Calculated properties

## a-InGaZnO4 (cooling rate 270 K/ps), nearest metal to an H on metal at an O vacancy holding one H (charge -1; with two electrons trapped on metals)
r²SCAN ΔSCF results
remark: not checked against measurements; a learned potential made the glass; without the cell's charged background, about 0.2 eV higher per unit of positive charge; most sites may ionize in a larger cell; most sites include a lasting rearrangement of the glass; most sites are probably less stable than at charge +1
site-averaged Zn 2p CLS (7 Zn sites, site BE minus mean Zn BE in the defect-free film): 0.26 eV
minimum Zn 2p core-level shift (CLS) across 7 Zn sites, referenced to the mean Zn binding energy in the defect-free film: 0.01 eV
Zn 2p BE shift vs. the defect-free film's Zn mean (highest of 7 sites occupied by Zn): 0.67 eV